DFT results

formula & space group & case & functional & remark & result \\
\hline
YGe$_2$ & Cmcm & - & AM05 & doubtful: it includes the strain energy of another functional's geometry & formation energy per atom -0.7 eV per atom \\
Pb$_4$CdS$_5$ & Immm & - & HSE06 & - & crystal density 7.226 g/cm3; mean nearest-neighbor separation 2.848 angstrom; lattice parameter along the a axis 4.113 angstrom; b-axis lattice constant 5.924 angstrom; unit cell dimension c 20.78 angstrom; ⟨d⟩ from the S site to its 6 NNs 2.939 angstrom \\
Ag$_5$Al$_6$ & Immm & under 1.5 GPa & PBEsol & - & density of states N(E) averaged over approximately E$_F$ ± 0.4 eV 0.317 states/eV per atom \\
C$_{10}$H$_5$ClO$_3$ & P$\bar{1}$ & under 4 GPa & DD-r2SCANH & - & calculated energy band gap 4.9 eV \\
VHg & P2$_1$/m & - & mBEEF & doubtful: it includes the strain energy of another functional's geometry & formation energy per atom 0.3 eV per atom \\
CrIr$_2$Te$_4$ & C2/m & - & HSE12s & - & net magnetic moment μ 0.6 μB per atom \\
Hf$_3$SiC & Cmcm & -2.4% biaxial strain in (001), no Poisson relaxation & mTASK & - & calculated energy band gap 0.0 eV \\
AuP$_3$O$_8$ & C2/m & - & AM05 & - & volume 14 Å³ per atom \\